At the PBEsol+D3(BJ) level, a (010) slab of BaCd₂Cs₂Te₄ [C2/m, no. 12] (7.1 Å film) shows an electron affinity of 2.39 eV.
According to r2SCAN, Fe₃Ni₂PdPt₃ [Cm, no. 8] has a formation energy per atom of -0.23 eV atom⁻¹.
At the GW (G0W0@PBEsol) level, the (11-20) surface of CdTiTeO6 [P312] (7.7 Å film) shows a calculated E_g^dir of 4.319 eV.
According to r2SCAN, Ca2Cu4SiAs3 [P-4m2] has a volume of 17.1 Å³/atom.